HSE06 gives CuSbTe(001) surface (space group Pnma, No. 62) (t_film = 9.0 Å) a calculated electronic band gap of 0.00 eV.